DFT results

According to BEEF-vdW, Li2HgSiS3Se [Cm] has a formation energy per atom of -0.86 eV per atom. According to DFT-r2SCAN, Ga2Hf2O7 [C2/m] has a formation energy per atom of -2.78 eV per atom. According to PET-MAD-S 1.6 (machine-learned potential), rhombohedral Zr₅Cd₂C₃ [R3̄m] has a formation energy per atom of -0.75 eV per atom. At the DFT-HSE06 level, cubic Mn₄FeRu₃Ni₄Sn₄ [P4̄3m] shows a formation energy per atom of -0.26 eV per atom. At the DFT-PBEsol level, tetragonal ordered Hf₀.₅Ti₀.₅Zr₂Si₂ [P4/m] shows a formation energy per atom of -0.93 eV per atom. According to SevenNet-l3i5+D3(BJ) (machine-learned potential), C4H9Cl2F3O3PTeSb [P21/c] has a formation energy per atom of -0.66 eV per atom. According to r2SCAN-L, Hf2S [P63/mmc] has a formation energy per atom of -1.12 eV per atom. According to DFT-PBEsol, Ni2N [P42/mnm] has a formation energy per atom of 0.12 eV per atom.